First-principles data

Formula  Functional  Interatomic distance R(Ni-N) of the newly created bond in the first product [angstrom]  Ni–N Mayer bond order in the first product (new bond)  Hirshfeld stockholder charge on the first product's nickel atom [e]  r_H–C (new bond in product 2) [angstrom]  Mayer bond order between the newly bonded H and C atoms in the second product
the gas-phase protolysis Ni(CH2CHCH2)Cp + HN(CH3)2 → Ni(N(CH3)2)Cp + CH3CHCH2  ωB97X-D3(BJ)  1.79  1.02  0.25  1.10  0.96